Simulation summary

SeS (space group P1), +1% biaxial strain in the (001) plane by rMGGAC => calculated minimum vertical band gap 2.797 eV
rhombohedral GaRhW3V3 (space group R3, no. 146) by r2SCAN meta-GGA => ρ 12.60 g/cm^3, average nearest-neighbour interatomic distance 2.495 Å, unit cell dimension a 6.906 Å, cell length c 8.391 Å, average W-site bond length (14 nearest neighbors) 2.833 Å
monoclinic Co2Sc2Mg3 (space group C2/m, no. 12), -1.6% uniaxial strain parallel to [001] by r2SCAN meta-GGA => volume per atom 18.3 Å³ per atom
BaCaTaNbO6 (space group F-43m), +2% uniaxial strain along [001] by PBEsol+DMFT => largest long-lived d-shell local moment in the paramagnetic state 0.325 μB, max. d-shell μ_inst 1.573 μB, quasiparticle mass enhancement 1.264
monoclinic PdCo2Fe2Ni2 (space group Pm, no. 6), Pm chemical order, 42% hetero-pairs by DFT (PBEsol) => volume per atom 11.4 Å³ per atom
hexagonal ZrHfAsP (space group P-6m2, no. 187) by HSE06 hybrid DFT => bulk modulus B0 143 GPa
Co2Pd2Cu3 (space group Imm2), +2% uniaxial strain along [100], other dimensions held by HSE06 hybrid DFT => electronic DOS in a window of about ±0.2 eV centered on the Fermi energy 0.289 states/eV per atom, spin polarization near the Fermi level -31.26 %, maximum local spin moment 2.432 μB
Y6IrO12 (space group R-3), +4.5% uniaxial strain along [0001] by r2SCANh => calculated band gap Eg 1.88 eV